| compound | system | method | remark | energy of the transition state relative to the neutral site alone and a free H atom [eV] |
|---|---|---|---|---|
| O vacancy near the interface of monoclinic HfO$_2$(001) on amorphous SiO$_2$ | 2.2 Å into the amorphous SiO2 from interface 1, total charge 0, reaction: among the atoms of Si-Si + a free H atom, a step that breaks Si-Si and Si-O and forms Si-H | LC-ωPBE | one path at one site in one model; a more direct path may be much lower; not checked against measurements | 0.13 |